Computed values

According to r2SCAN meta-GGA, Rh5Ga2As in Pbam (remark: the crystal is unstable) has a reaction energy for loss of solid Ga of 1.41 eV per Ga atom.
According to r2SCAN meta-GGA, GaRh3 in I4/mmm, no. 139 (remark: the crystal is unstable) has a reaction energy for loss of solid Ga of 1.40 eV per Ga atom.